r2SCAN+rVV10 predicts that a hole trapped by its own lattice distortion in antifluorite Na2Se has an energy gain of the trapped state over the delocalized state of 0.22 eV, a level position above the VBM of 0.65 eV, an energy cost of the lattice distortion of 0.43 eV and a hopping barrier of 0.05 eV.